[ωB97M-V/SMD//B3LYP-D4] first transition state in the aqueous oxidation of the Si-P bond of Si(OH)3-PH2 (a cluster model of phosphorus-doped silicon) by peracetic acid, 3 further explicit waters, etchant at 1 mol/L, multistep oxidation; at this point: P-O forms, O-O breaks and H transfer: WBI of the Si–P bond to the leaving group = 0.85, intrinsic atomic orbital (IAO) charge on the Si center = 1.67 e, net atomic charge of the leaving P from IAO population analysis = -0.08 e